DFT results

According to TASK, S on As's site with added H near the interface of Al2O3 on As-terminated In0.5Ga0.5As(001) (4.0 Å into the In0.5Ga0.5As from interface 1, the upper As-terminated (001) face of In0.5Ga0.5As against Al2O3) (remark: one site in one model; its depth differs with its charge; the same calculation in HSE06 missed its lab check) has a thermodynamic charge-state transition energy (+2/0) from the valence band top of In0.5Ga0.5As of 0.00 eV.
At the TASK level, V_P close to the coherent In0.5Ga0.5As/InP(001) heterointerface, In0.5Ga0.5As strained to InP (2.3 Å into the InP from interface 1) (remark: one site in one model; the same calculation in HSE06 missed its lab check) shows a thermodynamic charge-state transition energy (+1/-1) from the valence band top of In0.5Ga0.5As of 0.46 eV.